DFT results

Within r2SCAN+U, Sr4CaYCu4Co2O14 [C2/m] is found to have an elastic constant C44 of 51.5 GPa, an elastic constant C55 of 54.2 GPa, an elastic constant C66 of 70.5 GPa, an elastic constant C15 of -0.4 GPa, an elastic constant C25 of 0.6 GPa and an elastic constant C35 of -0.8 GPa.